Relaxed structures from a DFT study of Pb on Ti's site at the I2 stacking fault on (0001) in Ti (P63/mmc)

They can include metastable forms and reference structures, such as a clean host or a free molecule. Learned potentials proposed many of the starting structures, and made any amorphous part.

A guest at one site (PbTi119), relaxed in r2SCAN:
120
Lattice="8.8077 -5.0851 0 0 10.1703 0 -1.468 -0.8475 23.2781" pbc="T T T"
Ti 5.873 -3.391 2.263
Ti 1.468 -0.848 2.264
Ti 4.406 -0.842 2.271
Ti 7.334 -0.849 2.27
Ti -0.001 1.696 2.264
Ti 2.934 1.694 2.262
Ti 5.875 1.69 2.27
Ti 1.474 4.237 2.271
Ti 4.401 4.243 2.27
Ti 7.338 4.237 2.265
Ti 0 6.782 2.263
Ti 2.932 6.775 2.27
Ti 4.386 -2.533 4.574
Ti 7.33 -2.54 4.582
Ti -0.001 0 4.606
Ti 2.942 0.007 4.583
Ti 5.872 0 4.595
Ti 1.478 2.544 4.583
Ti 7.342 2.534 4.582
Ti 4.42 2.552 4.574
Ti -0.001 5.065 4.574
Ti 2.936 5.085 4.595
Ti 5.865 5.092 4.582
Ti 1.465 7.618 4.582
Ti 5.817 -3.36 6.877
Ti 1.472 -0.851 6.856
Ti 7.344 -0.86 6.917
Ti 4.39 -0.847 6.917
Ti -0.001 1.7 6.856
Ti 2.99 1.726 6.877
Ti 5.879 1.706 6.917
Ti 1.461 4.225 6.917
Ti 4.416 4.238 6.917
Ti 7.334 4.234 6.857
Ti -0.001 6.718 6.877
Ti 2.927 6.79 6.917
Ti 7.298 -2.502 9.248
Ti 2.989 0.013 9.25
Ti 7.324 2.488 9.249
Ti 1.506 2.582 9.25
Ti 5.817 5.099 9.249
Ti 1.482 7.571 9.248
Ti 4.394 -2.538 9.273
Pb -0.001 0 9.304
Ti 5.871 -0.001 9.254
Ti 4.412 2.547 9.274
Ti -0.001 5.074 9.273
Ti 2.935 5.085 9.254
Ti 5.899 -1.703 11.608
Ti 4.384 0.831 11.609
Ti 7.336 0.875 11.609
Ti 2.911 3.381 11.609
Ti 4.426 5.916 11.609
Ti 1.474 5.96 11.608
Ti 7.3 -4.214 11.699
Ti 2.991 -1.725 11.668
Ti 1.511 0.872 11.697
Ti 5.819 3.36 11.668
Ti 0.002 3.453 11.668
Ti 0.001 8.429 11.699
Ti 1.472 -0.848 13.945
Ti 0.002 1.698 13.945
Ti 7.337 4.236 13.946
Ti 5.861 -3.383 13.958
Ti 4.41 -0.842 13.969
Ti 7.334 -0.846 13.969
Ti 2.947 1.701 13.958
Ti 5.875 1.689 13.969
Ti 1.476 4.24 13.969
Ti 4.4 4.243 13.969
Ti 0.001 6.768 13.958
Ti 2.934 6.774 13.969
Ti 7.34 -4.236 16.294
Ti 2.935 -1.692 16.298
Ti 5.869 -1.694 16.291
Ti 1.468 0.848 16.293
Ti 4.407 0.849 16.291
Ti 7.34 0.846 16.29
Ti 0.002 3.388 16.298
Ti 2.939 3.392 16.291
Ti 5.874 3.391 16.299
Ti 1.468 5.93 16.291
Ti 4.403 5.934 16.29
Ti 0.001 8.475 16.294
Ti 5.872 -3.39 18.598
Ti 1.467 -0.846 18.601
Ti 4.404 -0.847 18.601
Ti 7.34 -0.849 18.598
Ti 0.001 1.694 18.601
Ti 2.935 1.694 18.597
Ti 5.872 1.695 18.6
Ti 1.468 4.237 18.601
Ti 4.404 4.238 18.6
Ti 7.341 4.238 18.599
Ti 0 6.78 18.598
Ti 2.935 6.782 18.598
Ti 7.339 -4.239 20.918
Ti 2.937 -1.697 20.92
Ti 5.873 -1.694 20.918
Ti 1.47 0.849 20.917
Ti 4.402 0.848 20.917
Ti 7.34 0.845 20.915
Ti -0.001 3.392 20.92
Ti 2.936 3.388 20.917
Ti 5.873 3.391 20.92
Ti 1.47 5.933 20.918
Ti 4.402 5.934 20.915
Ti -0.001 8.475 20.918
Ti 5.871 -3.39 23.229
Ti 1.468 -0.848 23.231
Ti 4.404 -0.848 23.231
Ti 7.339 -0.849 23.232
Ti 0 1.695 23.231
Ti 2.937 1.696 23.231
Ti 5.872 1.695 23.229
Ti 1.468 4.238 23.231
Ti 4.404 4.238 23.229
Ti 7.34 4.238 23.233
Ti -0.001 6.779 23.229
Ti 2.935 6.78 23.232

A guest at one site (PbTi119), relaxed in r2SCAN:
120
Lattice="8.8077 -5.0851 0 0 10.1703 0 -1.468 -0.8475 23.2781" pbc="T T T"
Ti 5.872 -3.39 2.268
Ti 7.357 -0.857 2.268
Ti 1.462 -0.846 2.261
Ti 4.409 -0.846 2.261
Ti -0.002 1.689 2.261
Ti 2.935 1.695 2.299
Ti 5.874 1.689 2.26
Ti 1.472 4.241 2.261
Ti 4.4 4.242 2.26
Ti 7.323 4.228 2.267
Ti 0 6.78 2.268
Ti 2.936 6.799 2.268
Ti 2.935 -0.021 4.54
Ti 1.45 2.552 4.54
Ti 4.421 2.552 4.54
Ti 7.349 -2.559 4.576
Ti 4.413 -2.527 4.576
Ti -0.049 -0.028 4.559
Ti 5.918 -0.028 4.559
Ti 7.33 2.526 4.576
Ti 0.018 5.085 4.576
Ti 2.935 5.139 4.559
Ti 5.853 5.085 4.576
Ti 1.458 7.643 4.576
Ti 5.871 -3.39 6.925
Ti 1.404 -0.868 6.916
Ti 4.466 -0.869 6.915
Ti 7.391 -0.878 6.931
Ti -0.049 1.65 6.916
Ti 5.919 1.65 6.915
Ti 7.287 4.207 6.931
Ti 1.481 4.302 6.915
Ti 4.389 4.301 6.915
Ti -0.001 6.78 6.925
Ti 2.935 6.839 6.931
Pb 2.935 1.694 6.956
Ti 7.354 -2.566 9.283
Ti 4.415 -2.519 9.283
Ti -0.064 -0.037 9.298
Ti 2.935 -0.046 9.327
Ti 5.934 -0.037 9.298
Ti 7.324 2.519 9.283
Ti 1.428 2.565 9.327
Ti 4.443 2.565 9.326
Ti 0.026 5.083 9.283
Ti 5.843 5.083 9.283
Ti 2.935 5.157 9.298
Ti 1.455 7.651 9.283
Ti 7.34 -4.232 11.636
Ti 2.936 -1.698 11.617
Ti 5.868 -1.696 11.637
Ti 1.466 0.847 11.604
Ti 4.405 0.847 11.603
Ti 7.34 0.853 11.636
Ti -0.002 3.392 11.617
Ti 2.936 3.391 11.603
Ti 5.876 3.392 11.616
Ti 1.465 5.93 11.637
Ti 4.409 5.93 11.636
Ti 0.005 8.473 11.636
Ti 2.936 1.695 13.95
Ti 5.872 -3.389 13.97
Ti 1.469 -0.846 13.962
Ti 4.404 -0.846 13.962
Ti 7.342 -0.848 13.967
Ti 0.002 1.696 13.962
Ti 5.871 1.696 13.962
Ti 1.469 4.237 13.962
Ti 4.405 4.236 13.962
Ti 7.339 4.237 13.966
Ti 0.001 6.78 13.97
Ti 2.936 6.782 13.967
Ti 7.342 -4.238 16.287
Ti 2.937 -1.695 16.284
Ti 5.872 -1.694 16.288
Ti 1.47 0.849 16.282
Ti 4.404 0.849 16.281
Ti 7.339 0.848 16.287
Ti 0 3.391 16.284
Ti 2.937 3.389 16.281
Ti 5.873 3.391 16.285
Ti 1.469 5.932 16.288
Ti 4.404 5.932 16.287
Ti 0.001 8.477 16.287
Ti 5.872 -3.392 18.596
Ti 1.468 -0.848 18.594
Ti 4.402 -0.845 18.593
Ti 7.342 -0.847 18.596
Ti 0 1.696 18.594
Ti 2.938 1.696 18.593
Ti 5.871 1.693 18.594
Ti 1.469 4.235 18.593
Ti 4.402 4.238 18.594
Ti 7.341 4.238 18.595
Ti -0.001 6.781 18.596
Ti 2.938 6.782 18.596
Ti 7.341 -4.237 20.914
Ti 2.935 -1.694 20.913
Ti 5.871 -1.695 20.909
Ti 1.468 0.848 20.909
Ti 4.403 0.848 20.913
Ti 7.34 0.848 20.914
Ti 0.001 3.389 20.913
Ti 2.936 3.389 20.913
Ti 5.872 3.39 20.909
Ti 1.468 5.932 20.909
Ti 4.404 5.932 20.914
Ti 0.001 8.476 20.914
Ti 5.871 -3.388 23.222
Ti 4.408 -0.85 23.22
Ti 1.468 -0.841 23.223
Ti 7.337 -0.848 23.222
Ti 0.006 1.692 23.223
Ti 2.931 1.692 23.224
Ti 5.873 1.697 23.222
Ti 1.468 4.243 23.22
Ti 4.407 4.238 23.222
Ti 7.335 4.235 23.221
Ti 0.001 6.778 23.222
Ti 2.934 6.778 23.222

A guest at one site (PbTi119), relaxed in r2SCAN:
120
Lattice="8.8077 -5.0851 0 0 10.1703 0 -1.468 -0.8475 23.2781" pbc="T T T"
Ti 5.828 -3.365 2.244
Ti 1.491 -0.861 2.21
Ti 0 1.722 2.21
Ti 2.98 1.72 2.244
Ti 7.316 4.224 2.21
Ti 0 6.73 2.244
Ti 7.331 -0.868 2.264
Ti 4.39 -0.83 2.264
Ti 5.894 1.698 2.264
Ti 1.476 4.217 2.264
Ti 4.417 4.256 2.264
Ti 2.914 6.783 2.264
Ti 4.365 -2.521 4.593
Ti 7.288 -2.531 4.593
Pb 0 0 4.6
Ti 2.97 0.038 4.593
Ti 5.871 0 4.592
Ti 7.355 2.493 4.593
Ti 1.518 2.553 4.593
Ti 4.442 2.565 4.594
Ti -0.001 5.04 4.593
Ti 2.935 5.085 4.592
Ti 5.836 5.123 4.593
Ti 1.452 7.577 4.593
Ti 7.332 -0.87 6.942
Ti 4.387 -0.832 6.942
Ti 5.893 1.7 6.942
Ti 1.473 4.216 6.942
Ti 4.419 4.253 6.942
Ti 2.913 6.785 6.942
Ti 5.827 -3.366 6.964
Ti 1.492 -0.862 6.987
Ti 0 1.723 6.987
Ti 2.98 1.72 6.963
Ti 7.314 4.223 6.988
Ti -0.001 6.729 6.964
Ti 4.388 -2.535 9.276
Ti 7.338 -2.547 9.286
Ti -0.001 0 9.252
Ti 2.933 0.003 9.286
Ti 5.87 -0.001 9.267
Ti 1.469 2.538 9.286
Ti 7.343 2.543 9.287
Ti 4.417 2.55 9.276
Ti -0.002 5.068 9.276
Ti 2.934 5.084 9.267
Ti 5.873 5.088 9.287
Ti 1.463 7.628 9.286
Ti 7.34 -4.238 11.63
Ti 2.936 -1.693 11.633
Ti 5.866 -1.69 11.621
Ti 1.469 0.848 11.63
Ti 7.341 0.839 11.621
Ti 4.412 0.853 11.622
Ti 0.001 3.389 11.633
Ti 2.944 3.394 11.622
Ti 5.874 3.391 11.635
Ti 1.469 5.925 11.621
Ti 4.397 5.938 11.621
Ti 0 8.476 11.63
Ti 5.871 -3.389 13.953
Ti 1.469 -0.846 13.96
Ti 4.405 -0.846 13.955
Ti 7.339 -0.848 13.956
Ti 0.001 1.695 13.96
Ti 2.938 1.696 13.953
Ti 5.874 1.694 13.955
Ti 1.47 4.238 13.955
Ti 4.404 4.24 13.955
Ti 7.342 4.239 13.96
Ti 0.001 6.779 13.953
Ti 2.935 6.78 13.956
Ti 7.34 -4.235 16.282
Ti 2.937 -1.694 16.282
Ti 5.872 -1.696 16.279
Ti 1.468 0.847 16.282
Ti 4.405 0.847 16.279
Ti 7.34 0.85 16.279
Ti 0.002 3.391 16.282
Ti 2.936 3.392 16.279
Ti 5.871 3.389 16.283
Ti 1.467 5.933 16.279
Ti 4.406 5.932 16.279
Ti 0.002 8.474 16.282
Ti 5.872 -3.39 18.589
Ti 1.469 -0.847 18.591
Ti 4.404 -0.847 18.588
Ti 7.34 -0.848 18.585
Ti 0.001 1.695 18.591
Ti 2.937 1.695 18.585
Ti 5.871 1.695 18.59
Ti 1.469 4.238 18.588
Ti 4.403 4.237 18.59
Ti 7.339 4.237 18.587
Ti 0 6.78 18.589
Ti 2.936 6.78 18.585
Ti 7.34 -4.242 20.903
Ti 2.939 -1.698 20.905
Ti 5.873 -1.691 20.904
Ti 4.4 0.847 20.904
Ti 7.34 0.842 20.902
Ti 1.473 0.851 20.902
Ti -0.001 3.394 20.905
Ti 2.933 3.387 20.904
Ti 5.876 3.393 20.904
Ti 1.472 5.932 20.904
Ti 4.399 5.935 20.902
Ti -0.004 8.478 20.903
Ti 5.864 -3.391 23.213
Ti 7.34 -0.868 23.224
Ti 1.472 -0.84 23.215
Ti 4.404 -0.848 23.223
Ti 0.008 1.695 23.215
Ti 2.954 1.706 23.225
Ti 5.876 1.688 23.214
Ti 1.468 4.238 23.223
Ti 4.4 4.245 23.214
Ti -0.004 6.773 23.213
Ti 2.918 6.79 23.224
Ti 7.34 4.238 23.25

A guest at one site (PbTi119), relaxed in r2SCAN:
120
Lattice="8.8077 -5.0851 0 0 10.1703 0 -1.468 -0.8475 23.2781" pbc="T T T"
Ti 5.871 -3.39 2.28
Ti 1.419 -0.859 2.28
Ti 4.452 -0.859 2.28
Ti 7.376 -0.869 2.278
Ti -0.034 1.658 2.28
Pb 2.935 1.695 2.277
Ti 5.905 1.658 2.279
Ti 7.303 4.216 2.278
Ti 1.482 4.285 2.28
Ti 4.388 4.285 2.279
Ti 0 6.78 2.28
Ti 2.935 6.822 2.278
Ti 7.351 -2.558 4.609
Ti 4.409 -2.525 4.61
Ti -0.046 -0.026 4.632
Ti 5.915 -0.026 4.631
Ti 7.326 2.527 4.609
Ti 0.018 5.081 4.61
Ti 2.935 5.136 4.631
Ti 5.852 5.081 4.609
Ti 1.461 7.645 4.609
Ti 2.935 -0.027 4.662
Ti 1.444 2.556 4.662
Ti 4.426 2.556 4.662
Ti 5.871 -3.391 6.935
Ti 7.355 -0.858 6.939
Ti 1.458 -0.847 6.943
Ti 4.411 -0.848 6.944
Ti -0.005 1.687 6.943
Ti 2.935 1.694 6.906
Ti 5.875 1.687 6.943
Ti 1.472 4.244 6.944
Ti 4.398 4.245 6.943
Ti 7.322 4.227 6.939
Ti -0.001 6.78 6.935
Ti 2.935 6.799 6.939
Ti 4.406 -2.549 9.276
Ti 7.333 -2.541 9.276
Ti -0.003 -0.002 9.282
Ti 2.935 0.002 9.278
Ti 5.874 -0.002 9.282
Ti 1.469 2.541 9.278
Ti 4.402 2.542 9.278
Ti 7.345 2.543 9.276
Ti -0.004 5.09 9.276
Ti 2.935 5.088 9.282
Ti 5.875 5.089 9.276
Ti 1.466 7.621 9.276
Ti 7.341 -4.237 11.618
Ti 2.937 -1.694 11.616
Ti 5.873 -1.695 11.619
Ti 1.47 0.849 11.618
Ti 4.404 0.849 11.617
Ti 7.34 0.848 11.618
Ti 0.002 3.39 11.616
Ti 2.937 3.39 11.617
Ti 5.873 3.391 11.618
Ti 1.469 5.933 11.619
Ti 4.405 5.933 11.618
Ti 0.001 8.476 11.618
Ti 1.47 -0.849 13.95
Ti 4.403 -0.846 13.949
Ti 7.342 -0.846 13.95
Ti 0 1.697 13.95
Ti 5.873 1.695 13.949
Ti 1.468 4.236 13.949
Ti 4.404 4.239 13.949
Ti 7.343 4.24 13.949
Ti 2.939 6.782 13.95
Ti 5.873 -3.391 13.951
Ti 2.939 1.697 13.952
Ti 0 6.782 13.951
Ti 7.341 -4.237 16.277
Ti 2.936 -1.695 16.276
Ti 5.873 -1.695 16.272
Ti 1.468 0.848 16.273
Ti 4.405 0.848 16.276
Ti 7.341 0.848 16.275
Ti 0.001 3.39 16.276
Ti 2.937 3.391 16.276
Ti 5.873 3.391 16.271
Ti 1.469 5.933 16.272
Ti 4.405 5.933 16.275
Ti 0.001 8.476 16.277
Ti 5.869 -3.386 18.582
Ti 4.409 -0.85 18.578
Ti 1.468 -0.843 18.58
Ti 7.336 -0.846 18.581
Ti 0.004 1.693 18.58
Ti 2.932 1.693 18.58
Ti 5.875 1.699 18.581
Ti 1.468 4.244 18.578
Ti 4.409 4.239 18.581
Ti 7.335 4.235 18.579
Ti 0.002 6.776 18.582
Ti 2.935 6.776 18.581
Ti 7.335 -4.245 20.897
Ti 2.944 -1.695 20.896
Ti 5.89 -1.706 20.908
Ti 1.468 0.847 20.934
Ti 4.409 0.84 20.897
Ti 7.34 0.848 20.907
Ti 0.004 3.397 20.896
Ti 2.932 3.398 20.897
Ti 5.853 3.379 20.908
Ti 4.404 5.933 20.907
Ti 1.468 5.954 20.908
Ti -0.009 8.475 20.897
Ti 2.945 -3.369 23.22
Ti 5.885 -3.41 23.22
Ti 1.467 -0.876 23.167
Ti 4.445 -0.872 23.199
Ti -0.025 1.708 23.167
Ti 2.96 1.709 23.166
Ti 5.857 1.675 23.22
Ti -1.445 4.235 23.22
Ti 4.38 4.235 23.22
Ti 7.297 4.213 23.199
Ti 1.468 4.286 23.199
Ti -0.01 6.802 23.22

A guest at one site (PbTi119), relaxed in r2SCAN:
120
Lattice="8.8077 -5.0851 0 0 10.1703 0 -1.468 -0.8475 23.2781" pbc="T T T"
Ti 5.829 -3.365 2.316
Ti 1.493 -0.862 2.348
Ti 7.331 -0.868 2.294
Ti 4.39 -0.83 2.294
Ti 0 1.724 2.348
Ti 2.98 1.72 2.316
Ti 5.894 1.698 2.294
Ti 1.476 4.217 2.294
Ti 7.315 4.223 2.348
Ti 4.418 4.256 2.294
Ti 0 6.73 2.316
Ti 2.914 6.783 2.294
Ti 4.384 -2.532 4.605
Ti 7.33 -2.543 4.615
Ti 0 0 4.578
Ti 2.941 0.008 4.614
Ti 5.871 0 4.605
Ti 1.477 2.543 4.614
Ti 7.343 2.533 4.614
Ti 4.423 2.553 4.605
Ti -0.001 5.063 4.605
Ti 2.935 5.084 4.605
Ti 5.865 5.093 4.614
Ti 1.463 7.619 4.615
Ti 5.866 -3.388 6.942
Ti 4.407 -0.851 6.94
Ti 1.464 -0.846 6.939
Ti 7.339 -0.843 6.94
Ti -0.001 1.691 6.939
Ti 2.94 1.697 6.941
Ti 5.866 1.692 6.94
Ti 1.466 4.242 6.94
Ti 4.399 4.234 6.94
Ti 7.342 4.239 6.939
Ti -0.001 6.774 6.942
Ti 2.94 6.777 6.94
Ti 4.405 -2.544 9.272
Ti 7.34 -2.544 9.267
Ti -0.001 -0.001 9.268
Ti 2.935 -0.001 9.267
Ti 5.871 -0.001 9.27
Ti 1.467 2.542 9.267
Ti 4.4 2.54 9.271
Ti 7.338 2.542 9.267
Ti -0.001 5.086 9.272
Ti 2.935 5.085 9.27
Ti 5.871 5.084 9.267
Ti 1.467 7.628 9.267
Ti 7.34 -4.237 11.611
Ti 2.937 -1.694 11.612
Ti 5.873 -1.694 11.613
Ti 1.468 0.848 11.61
Ti 4.405 0.847 11.613
Ti 7.34 0.849 11.612
Ti 0.001 3.39 11.612
Ti 2.936 3.391 11.613
Ti 5.873 3.391 11.613
Ti 1.469 5.933 11.613
Ti 4.406 5.932 11.612
Ti 0.001 8.475 11.611
Ti 5.874 -3.391 13.944
Ti 1.468 -0.847 13.945
Ti 4.405 -0.847 13.944
Ti 7.341 -0.847 13.942
Ti 0.001 1.695 13.945
Ti 2.937 1.696 13.942
Ti 5.872 1.695 13.945
Ti 1.469 4.238 13.944
Ti 4.404 4.237 13.945
Ti 7.34 4.238 13.941
Ti 0 6.782 13.944
Ti 2.937 6.781 13.942
Ti 7.341 -4.242 16.267
Ti 2.939 -1.697 16.268
Ti 5.873 -1.692 16.267
Ti 4.402 0.847 16.268
Ti 7.34 0.843 16.264
Ti 1.473 0.851 16.264
Ti 0 3.394 16.268
Ti 2.934 3.388 16.268
Ti 5.876 3.393 16.267
Ti 1.472 5.932 16.267
Ti 4.4 5.935 16.264
Ti -0.004 8.478 16.267
Ti 5.865 -3.391 18.574
Ti 7.34 -0.867 18.583
Ti 1.472 -0.84 18.575
Ti 4.404 -0.848 18.584
Ti 0.008 1.695 18.575
Ti 2.954 1.705 18.584
Ti 5.876 1.688 18.575
Ti 1.468 4.238 18.584
Ti 4.4 4.245 18.575
Ti 7.341 4.238 18.61
Ti -0.004 6.774 18.574
Ti 2.919 6.79 18.583
Ti 7.34 -4.211 20.851
Ti 2.922 -1.678 20.902
Ti 5.863 -1.716 20.902
Ti 7.34 0.798 20.881
Ti 1.511 0.872 20.881
Ti 4.426 0.851 20.902
Ti 0.008 3.369 20.902
Ti 2.95 3.408 20.902
Ti 5.849 3.377 20.851
Ti 1.446 5.936 20.902
Ti 4.361 5.957 20.881
Ti 0.023 8.462 20.851
Ti 5.824 -3.38 23.234
Ti 7.34 -0.889 23.234
Ti 1.5 -0.81 23.234
Ti 4.404 -0.848 23.234
Ti 5.888 1.649 23.234
Ti 0.048 1.705 23.234
Ti 2.972 1.716 23.234
Ti 1.468 4.238 23.234
Pb 7.34 4.238 23.239
Ti 4.372 4.275 23.234
Ti -0.015 6.733 23.234
Ti 2.9 6.801 23.234
